stishovite (silicon(IV) oxide) [P42/mnm] was studied in r2SCAN (remark: doubtful: it includes the strain energy of another functional's geometry), where its ΔE relative to C2/c equals 123.1 meV/atom.